Calculated properties

Q: What does r2SCAN give for an O atom (bonded to 2 Ga and 1 Zn; 3.51 Å from the defect) at an O vacancy (charge 0; the missing O was bonded to 2 In, 1 Ga and 1 Zn; nearest metals Ga at 1.4 Å, In at 2.0 Å, Zn at 2.5 Å, In at 2.7 Å and Zn at 3.2 Å) in InGaZnO₄ in the amorphous phase (remark: such values missed their lab check; a learned potential made the glass)?
A: The C_Q (e²qQ/h) of ¹⁷O is 5.05 MHz and the ηQ is 0.52.